Calculated properties

formula  symmetry  system  functional  remark  result
orthorhombic La₂VRh₃As₄  C222  antimony incorporated on the arsenic sublattice (site 2 of 3), 1/12 substitution  r2SCAN+rVV10  -  density of electronic states g(E) within roughly 0.4 eV on either side of the Fermi level 0.463 states/eV per atom; spin polarization near EF 9.24 %; net μ_spin per cell 6.728 μB; largest atomic spin magnetic moment 2.211 μB
Hf₃RhCo₂Al₃  -  (101̄0) surface slab, roughly 12 angstroms thick, using the ordered phase's crystallographic axes, outermost hafnium atoms replaced by zirconium  DFT (r2SCAN)  -  WF 3.89 eV
tetragonal HfZr₄TiSi₄  P4/m  neutral boron interstitial, simulation box of 30 atoms  DFT (r2SCAN)  -  density of electronic states g(E) within roughly 0.4 eV on either side of the Fermi level 0.628 states/eV per atom
W2IrRh  I4/mmm  -  DFT (PBEsol)  -  C13 225.5 GPa; C33 588.7 GPa; C44 230.9 GPa; Poisson's ratio (Voigt–Reuss–Hill average) 0.266; longitudinal sound velocity vl (polycrystalline) 5.632 km/s; polycrystalline shear wave velocity 3.180 km/s
triclinic CdHg₅O₆  P1̄  -  r2SCAN+D3(BJ)  -  formation enthalpy -0.53 eV per atom
tetragonal CaMg₅Sc₄  P4/mmm  neutral calcium on the magnesium site (site 3 of 3), pure-element reservoirs, 40-atom supercell  r2SCAN+D3(BJ)-ATM  -  formation enthalpy 1.13 eV
cubic HfFePtAl  F4̄3m  zinc incorporated on the aluminum sublattice, 1/8 substitution  DFT (r2SCAN)  -  substitutional energy 1.03 eV
orthorhombic BaSr₃Pd  Cmc2₁  -  DFT (PBEsol)  -  cell volume per atom 45.2 Å3/atom
rhombohedral Cu₇Al₆(101̄1) surface  R3̄m  12.4 Å thick layer  hybrid DFT (HSE06)  -  calculated Eg 0.00 eV
orthorhombic Ag₃PSe₄  Pmn2₁  nickel incorporated on the silver sublattice (site 2 of 2), 1/12 substitution  DFT (r2SCAN)  -  net μ_spin per cell 1 μB; largest atomic spin magnetic moment 0.834 μB
tetragonal ordered Sr₁.₅Ca₀.₅Zn(110) surface  P4/mmm  5.5 Å thick layer  r2SCAN+SOC  -  WF 2.63 eV
rhombohedral CoAg₂Al₂(112̄0) surface  R3m  4.2 Å thick layer  DFT (r2SCAN)  -  surface energy per unit area 1.24 J m⁻²
monoclinic Pt₃SnSeS₇  Cm  neutral missing platinum atom (site 1 of 3), pure-element reservoirs, 24-atom supercell  DFT (LDA)  doubtful: it includes the strain energy of another functional's geometry  formation enthalpy 3.91 eV
monoclinic Cd₇ZnSe₅Te₃  Pm  neutral zinc on the tellurium site (site 3 of 3), pure-element reservoirs, 32-atom supercell  hybrid DFT (HSE06)  -  formation enthalpy 3.30 eV
monoclinic BaAg₂SnS₂Se₂  C2  iodine incorporated on the selenium sublattice, 1/8 substitution  DFT (r2SCAN)  -  a 10.80 angstrom; b lattice parameter 7.447 angstrom; unit cell dimension c 7.052 angstrom; mean distance between the dopant and its 2 nearest neighbours 2.975 angstrom; relative change in volume per atom 1.402 %
orthorhombic K₂LiGaP₂  Ibam  -  PET-OMAD-S (machine-learned potential)  -  incompressibility 28 GPa